compound & symmetry & theory & ΔHf [eV atom⁻¹] \\
\hline
Al2B2N3Sb & R3m & r2SCAN+rVV10 & -0.6 \\